Computed values

compound  space group  case  method  remark  result  lab value
RhAs  -  (100) thin film, approximately 11 Å thick, with Zr on the outermost As sites  SOGGA  -  workfunction 2.92 eV  -
La3RuSn  P21/m, monoclinic  -  HSE  -  calculated Eg 0.00 eV  -
La2MnRh3Sb4  C222  Co substituting for Rh (5-fold site), 1 in 9  r²SCAN  -  density of electronic states g(E) within roughly 0.4 eV on either side of the Fermi level 0.459 states/eV per atom; near-EF spin polarization -1.98 %; total magnetic moment per cell 11.79 μB; largest single-site spin moment (m_max) 4.075 μB  -
Mg4MnNi7  C2221  middle pair  r²SCAN  doubtful  near-EF spin polarization -7.79 %; total magnetic moment per cell 9.179 μB  -
(110) NiGaO3 surface  R-3, rhombohedral  t_film = 8.0 Å  HSE  -  magnetic moment per atom 0.20 Bohr magnetons per atom  -
rock-salt GaN  Fm-3m, cubic  -  GW (G0W0@r²SCAN)  -  calculated Eg 1.71 eV  GaN (2H, P63mc): band gap 3.39 eV (direct)
HfTiZr8In2  C2/m, monoclinic  -  TM  doubtful: it includes the strain energy of another functional's geometry  enthalpy of mixing ΔH_mix from the Cmmm end members HfZr4In and TiZr4In 2.007 meV atom⁻¹  -
LiMnF4  P21/c  (110) surface, 8.5 Å film  HSE  -  surface formation energy 0.65 J/m2  -